* a-SiO2 with OH coverage of 4.1 nm⁻², N atom (in a molecule with no bond to the surface; bonded to 2 C; accepting an H bond from O) of intact adsorbed 1,2,4-triazole, coverage 0.69 per nm²: HSE06 ΔSCF on r2SCAN+rVV10 geometries (remark: its lab check passed, but had no case like this; one small patch, and a learned potential made the glass; the surface is metastable, as it has a lower form) BE(N 1s) relative to E_vac of the surface prior to adsorption (single-line experimental calibration) 405.37 eV
* Ru(0001) (clean surface), N atom (in N2; bonded to N, and to Ru of the surface) of reacted N2O (split into N2 (on Ru) and O (on Ru)), coverage 0.99 per nm²: PBEsol ΔSCF on r2SCAN+rVV10 geometries (remark: other products may be lower) Fermi-referenced N 1s XPS binding energy calibrated to a single measured peak 400.31 eV
* amorphous Si3N4 with 4.3 NH2 and 4.3 NH per nm², surface N atom (bonded to 2 H and Si, and to Ga of the adsorbate; 0.8 Å below the adsorbate-free surface's top heavy atom) beside intact adsorbed GaEt3, coverage 0.86 per nm²: HSE06 ΔSCF on r2SCAN+rVV10 geometries (remark: its lab check passed, but had no case like this; one small patch, and a learned potential made the glass; the surface is metastable, as it has a lower form) BE(N 1s) relative to E_vac of the surface prior to adsorption (single-line experimental calibration) 402.97 eV, N 1s relative binding energy (substrate line set to zero) 1.90 eV
* AlN(10-10) with one NH2 on each surface Al atom and one H on each surface N atom, N atom (in C3H9AlNO; bonded to 2 H and Al; accepting an H bond from N, donating an H bond to N) of the adsorbed product of the step N-AlMe(OiPr)* + NH3 → N-Al(NH2)(OiPr)* + CH4 (earlier: AlMe2(OiPr) monomer binds at N-H and loses Me as CH4), coverage 1.08 per nm²: r2SCAN ΔSCF on r2SCAN+rVV10 geometries (remark: its lab check passed, but had no case like this; the product may have lower forms) BE(N 1s) relative to E_vac of the surface prior to adsorption (single-line experimental calibration) 401.83 eV, N 1s relative binding energy (substrate line set to zero) 0.97 eV, N 1s CLS in the initial-state approximation, relative to the substrate peak -0.08 eV, N 1s XPS shift due to final-state effects, measured from the substrate's own peak 1.05 eV
* bare RuAl(110), N atom (bonded to 2 C and Sn, and to Ru of the surface; one of 2 alike) of intact adsorbed Sn(NMe2)4, coverage 1.00 per nm²: RPBE ΔSCF on r2SCAN+rVV10 geometries (remark: its lab check passed, but had no case like this; partly dissociated, with a bond stretched by over 18%; at best metastable, as a reacted form is lower) Fermi-referenced N 1s XPS binding energy calibrated to a single measured peak 397.84 eV
* hydroxylated monoclinic HfO2(-111) surface (2.3 terminal OH/nm², 2.3 bridging OH/nm²), N atom (bonded to 2 C and Si; accepting an H bond from O) of intact adsorbed SiH3(NiPr2), coverage 0.76 per nm²: HSE06 ΔSCF on r2SCAN+rVV10 geometries (remark: its lab check passed, but had no case like this) BE(N 1s) relative to E_vac of the surface prior to adsorption (single-line experimental calibration) 403.04 eV
* clean TiN(100), N atom (bonded to 2 C and Si) of intact adsorbed SiH(NMe2)3, coverage 0.86 per nm²: PBEsol ΔSCF on r2SCAN+rVV10 geometries (remark: its lab check passed, but had no case like this; the hole is probably overscreened in this small cell) Fermi-referenced N 1s XPS binding energy calibrated to a single measured peak 399.43 eV, N 1s relative binding energy (substrate line set to zero) 1.99 eV
* Si(100)-(2×1) with two H atoms per dimer, one at each end, N atom (in C6H19AlN3; bonded to H, 2 C and Al) of reacted Al(NMe2)3 (turned into C6H19AlN3 (with H from the slab, on Si)), coverage 0.85 per nm²: HSE06 ΔSCF on r2SCAN+rVV10 geometries (remark: its lab check passed, but had no case like this; other products may be lower) BE(N 1s) relative to E_vac of the surface prior to adsorption (single-line experimental calibration) 405.58 eV
* amorphous Al2O3 with 7.2 OH per nm², N atom (in C12H33HfN4; bonded to H, 2 C and Hf; donating an H bond to O) of reacted Hf(NEtMe)4 (turned into C12H33HfN4 (with H from the slab, on O)), coverage 0.45 per nm²: PBEsol ΔSCF on r2SCAN+rVV10 geometries (remark: its lab check passed, but had no case like this; one small patch, and a learned potential made the glass; the surface is metastable, as it has a lower form; other products may be lower) BE(N 1s) relative to E_vac of the surface prior to adsorption (single-line experimental calibration) 404.73 eV
* bare Mo(110), N atom (in C4H12N2Sn; bonded to 2 C and Sn) of reacted Sn(NMe2)4 (split into C4H12N2Sn (on Mo) and 2 × C2H6N (on Mo)), coverage 0.89 per nm²: RPBE ΔSCF on r2SCAN+rVV10 geometries (remark: its lab check passed, but had no case like this; other products may be lower; the hole is probably overscreened in this small cell; a charge-transfer final state, so the main line may lie higher) Fermi-referenced N 1s XPS binding energy calibrated to a single measured peak 397.95 eV
* a-Al2O3 between two TaN(001) contacts (4.8 extra O/nm²), N atom (bonded to 6 Ta at 2.17 to 2.27 Å; 4.4 Å into the electrode from the electrode's outer plane) in a stack: PBEsol ΔSCF on r2SCAN geometries (remark: atoms' shifts narrowly missed their lab check; one small model of the interface; the stack has a lower, rebuilt form) XPS binding energy of N 1s with respect to the Fermi level, calibrated to a single experimental line 398.43 eV, N 1s core-level shift relative to the mean binding energy inside the electrode 0.00 eV, initial-state contribution to the N 1s core-level shift relative to the mean line inside the electrode 0.00 eV, final-state effect on the nitrogen 1s binding energy relative to the average inside the electrode 0.00 eV